Simulation summary

Calculations on ZnMe2 adsorbed on bare cubic TaN(100), distorted (intact molecule, surface coverage 0.65 nm^-2) with rev-vdW-DF2 (remark: the same calculation in r2SCAN+rVV10 missed its lab check; the thin slab distorts; the surface is metastable, as it has a lower form) yield an energy of adsorption, negative when adsorption is favorable of -0.93 eV. Calculations on clean monoclinic ZrO2(-111) substrate after TiBr4 adsorption (intact molecule, surface coverage 0.75 nm^-2) with ωB97M-V//r2SCAN+rVV10 (remark: not checked against measurements) yield an energy of adsorption, negative when adsorption is favorable of -3.44 eV. Calculations on SiH2 over Ir(111) partly covered by a (2×2) O adlayer of one-quarter monolayer in fcc threefold hollows (intact molecule, surface coverage 0.98 nm^-2) with rev-vdW-DF2 (remark: not checked against measurements; at best metastable, as a reacted form is lower in r2SCAN+rVV10; a bond of the surface opens) yield an energy of adsorption, negative when adsorption is favorable of -4.27 eV. Calculations on acetylacetone (enol) adsorbed on Si(100)-(2×1), with one Cl on each dimer atom (intact molecule, surface coverage 0.85 nm^-2) with ωB97M-V//r2SCAN+rVV10 (remark: not checked against measurements) yield an energy of adsorption, negative when adsorption is favorable of -0.42 eV. With rev-vdW-DF2, we obtain for NEt3 adsorbed on TiN(111), with a full layer of NH in the places of the next N (intact molecule, surface coverage 1.08 nm^-2) (remark: not checked against measurements; an idealized termination) an energy of adsorption, negative when adsorption is favorable of -0.51 eV. With r2SCAN+rVV10, we obtain for Si(OEt)4 adsorbed on fluorinated α-Al2O3(0001), with 15.3 bridging F per nm² (intact molecule, surface coverage 0.73 nm^-2) (remark: not checked against measurements) an energy of adsorption, negative when adsorption is favorable of -0.69 eV. Calculations on the adsorbed acetylacetonato complex AlH2(acac) on Rh(111) (acac: acetylacetonate) with optB88-vdW//rev-vdW-DF2 (remark: the same calculation in rev-vdW-DF2 missed its lab check; some starts fell apart, so it may be short-lived) yield an Ead (negative = bound) of -2.41 eV and a formation energy w.r.t. Al(s) + CH4(g) + H2O(g) + H2(g) of 1.48 eV. With optB88-vdW//rev-vdW-DF2, we obtain for atomic Cl adsorbed on Si-terminated C54-TiSi2(111) precovered with 8.8 Si per nm² (1.36 nm² cell) (remark: the same calculation in rev-vdW-DF2 missed its lab check on clean surfaces) an Ead (negative = bound) of -3.23 eV and a change in adsorption energy relative to the clean surface (positive = weaker binding) of 0.02 eV.